Computed values

PBEsol gives ordered AlP0.5As0.5 in Pmm2 a relative energy vs. the P-4m2 ordering with 22% heteroatomic pairs of 0.414 meV per atom.